Computed values

a mean-field microkinetic model on rev-vdW-DF2 (worse than guessing on published processes) run on three-reactant thermal ALD of tungsten on the W(110) facet, with a W(C6H6)2 dose, then a HI dose, then a H2 dose, doses: 10 Pa for 2 s then 100 Pa for 10 s then 100 Pa for 10 s, with 5 s purges (remark: this model missed its lab check; the model has no sink for the precursor's carbon, so any that stays limits growth; no growth of W, with solid WC favoured; that may be false, as this functional puts deposition too far uphill) finished: net per-cycle W growth at 200 °C = 0.00 atoms/nm², net per-cycle W growth at 300 °C = 0.00 atoms/nm², net per-cycle W growth at 400 °C = 0.00 atoms/nm²